{"formula": "β-LuAlB₄", "xc": "GGA-PBEsol", "average linear CTE at room temperature from full quasi-harmonic PBEsol calculations [ppm/°C]": 7.5, "degree of compensation of positive thermal expansion by NTE modes at room temperature, calculated with PBEsol [%]": 0.0}